Computed values

Task: estimate the r²SCAN result for Mn replacing Si at the commensurate interface of B20 CoSi(001) with O-terminated α-quartz SiO2(0001) (solute on the most open Si site, one per 1.54 nm², 8:7 cell match, 0° rotation, SiO2 strain 2.9% and 1.8%) (remark: not checked against measurements; an idealized interface, with no sites tried inside the SiO2; the partner has distorted; r2SCAN probably overstates its magnetism; the host has moments that may be an artifact; the interface was relaxed in a higher electronic state).
Answer: segregation energy from substitutional solution in the CoSi bulk (negative when the solute is bound) -0.79 eV